## niobium arsenide NbAs$_2$ [C2/m], C2/m starting geometry
MACE-MPA-0 (machine-learned potential) results
bulk modulus K: 141 GPa

## FeSbO$_4$ [I4$_1$md], (001) biaxial strain, ε = +2.4%
PET-OMat-S (machine-learned potential) results
E(ε) − E(0): 10.82 meV/atom
mean in-plane normal stress in the tension-positive convention: 6.039 GPa

## lithium barium bismuth oxide LiBa$_4$Bi$_3$O$_{12}$ [Im-3m]
HSE results
calculated lowest direct band-gap energy E$_{dir}$: 2.062 eV

## Bi$_2$SbTe$_3$ [P-3m1]
PET-OMat-S+D3(BJ) (machine-learned potential) results
elastic stiffness coefficient c$_{44}$: 28.90 GPa
ν$_{VRH}$: 0.301